atomic H adsorbed on bare tetragonal SrTiO3(001), TiO2-ended, adsorbate density 0.83 nm^-2 / r2SCAN+rVV10 (remark: a self-trapped state could be lower; the gap nearly closes, so it's sensitive to the cell and method; the real surface's reconstruction is left out) / adsorbate charge state from Bader charge analysis (net charge, electron gain negative) 0.59 e / VL shift upon adsorption -0.20 eV / absolute Hirshfeld spin moment of the adsorbate 0.00 μ_B
Mo(CO)6 adsorbate on TiN(111) capped with a saturated NH layer in place of the next N layer, 1.08 intact molecules per nm² / r2SCAN+rVV10 (remark: an idealized termination) / adsorbate charge state from Bader charge analysis (net charge, electron gain negative) -0.13 e / ΔWF on adsorption 0.54 eV
Si3H8_ad on the Si-terminated (112) facet of tetragonal WSi2 in the presence of 9.6 preadsorbed silicon atoms per nm², surface cell area 1.24 nm² / rev-vdW-DF2 / sum of net atomic Bader charges over the adsorbate -0.06 e / adsorption-induced work function shift Δφ -0.16 eV / maximum harmonic vibrational wavenumber of the adsorbate 2159 cm-1
surface-bound Al(CH3CH(CH2)CH3)I on the (110) facet of Al3Ti terminated by aluminum atoms / rev-vdW-DF2 (remark: some starts fell apart, so it may be short-lived) / sum of net atomic Bader charges over the adsorbate -0.52 e / adsorption-induced work function change at a coverage of one adsorbate per 1.4 nm² 0.02 eV / maximum harmonic vibrational wavenumber of the adsorbate 3001 cm-1